DFT results

According to r²SCAN, Sc₂Ni₂Ge [C2/c] has an electrons per atom (filled shells, Ge 4p) of 3.4 and a band centre from the Fermi level (filled shells, Ge 4p) of -3.53 eV.
At the r²SCAN level, Sc₂PtAuGe₂ [P3m1] shows an electrons per atom (filled shells, Sc 3d) of 1.9, a band centre from the Fermi level (filled shells, Sc 3d) of -2.34 eV, an electrons per atom (filled shells, Pt 5d) of 9.0, a band centre from the Fermi level (filled shells, Pt 5d) of -3.81 eV, an electrons per atom (filled shells, Au 5d) of 9.5 and a band centre from the Fermi level (filled shells, Au 5d) of -5.42 eV.
At the r2SCAN+rVV10 level, Rb₄OTe [Cmcm] shows an electrons per atom (filled shells, Te 5p) of 5.3 and a band centre from the valence band top (filled shells, Te 5p) of -1.29 eV.
According to r²SCAN, NaMo₆Se₈ [R3̄] has an electrons per atom (filled shells, Mo 4d) of 5.1, a band centre from the Fermi level (filled shells, Mo 4d) of -2.47 eV, an electrons per atom (filled shells, Se 4p) of 4.4 and a band centre from the Fermi level (filled shells, Se 4p) of -3.22 eV.
According to r²SCAN, RbErO₂ [R3̄m] has an electrons per atom (filled shells, Rb 4p) of 5.9, a band centre from the valence band top (filled shells, Rb 4p) of -10.02 eV, an electrons per atom (filled shells, Er 5d) of 1.3, a band centre from the valence band top (filled shells, Er 5d) of -1.66 eV, an electrons per atom (filled shells, O 2p) of 5.1 and a band centre from the valence band top (filled shells, O 2p) of -1.11 eV.
According to r²SCAN, CaYMg2 [P4/mmm] has an electrons per atom (filled shells, Y 4d) of 2.6 and a band centre from the Fermi level (filled shells, Y 4d) of -1.07 eV.
At the r²SCAN level, LaPd₃Ga₄ [P4/mmm] shows an electrons per atom (filled shells, Ga 4s) of 1.1, a band centre from the Fermi level (filled shells, Ga 4s) of -6.54 eV, an electrons per atom (filled shells, Ga 4p) of 2.0 and a band centre from the Fermi level (filled shells, Ga 4p) of -3.28 eV.
At the r2SCAN+rVV10 level, HgAu2Cl8 [C2/c] shows an electrons per atom (filled shells, Hg 5d) of 10, a band centre from the valence band top (filled shells, Hg 5d) of -5.24 eV, an electrons per atom (filled shells, Au 5d) of 9.0, a band centre from the valence band top (filled shells, Au 5d) of -3.69 eV, an electrons per atom (filled shells, Cl 3p) of 5.4 and a band centre from the valence band top (filled shells, Cl 3p) of -1.90 eV.